DFT results

HF/TFA (260 °C, 3000 Pa) | B3LYP-D3(BJ) saddle energies with OrbMol vibrations in Eyring rates (remark: the pressure is the additive's, beside 1,000 Pa of HF) | fractional contribution of the additive to the nitride etch rate: 0.89 | common logarithm of the nitride etching rate in nanometres per minute: -1.85 | common logarithm of the selectivity for the nitride: 3.63